Calculated properties

Compound & Space group & Case & Functional & Remark & Strain energy per atom [meV atom⁻¹] \\
\hline
AuHgPb8 & C222 & +1.5% biaxial strain in the (010) plane & vdW-DF-cx & doubtful: it includes the strain energy of another functional's geometry & 9.764 \\